First-principles data

Calculations on intermetallic PtRhNiAl₃ [P4mm] (uniaxially strained by +2.4% along [110]) with SevenNet-l3i5 (machine-learned potential) yield a V/N of 13.6 Å^3/atom.
With rMS-RPBEl, we obtain for Mo3VSe4Te4 [Pm] a near-Fermi-level density of states (DOS, window half-width ≈ 0.4 eV) of 0.371 states/eV per atom.
Calculations on the iron palladium selenide FePdSe₄ [P2₁/c] with DFT-r2SCAN yield a bulk modulus K of 106 GPa.
Calculations on L12 Pt₃Sn [Pm3̄m] (uniaxially strained by -1% along [111]) with DFT-PBEsol yield a near-Fermi-level density of states (DOS, window half-width ≈ 0.2 eV) of 0.307 states/eV per atom, a mean Fermi speed of 3.067 10⁵ m/s, an energy difference ΔE with respect to the unstrained lattice of 1.021 meV per atom and a uniaxial normal stress (compression negative) of -2.102 GPa.
Calculations on gold(III) chloride [P2₁/c] (at a pressure of 1.5 GPa) with evGW0@r²SCAN yield a calculated E_g of 3.25 eV.
With DFT-HSE06, we obtain for the zinc hafnium oxide ZnHfO₃ [R3c] (remark: without LO-TO splitting) a highest optical phonon frequency at Γ of 776 1/cm.
With PET-OMat-S (machine-learned potential), we obtain for intermetallic Cs₂PtBi₂ [Cmcm] a V/N of 43.7 Å^3/atom.
With DFT-r2SCAN, we obtain for Sb3AlN2As2 [P3m1] (remark: doubtful: the gap is so narrow that the bands may be inverted) a reciprocal of the direction-averaged inverse hole effective mass of 0.999 mₑ.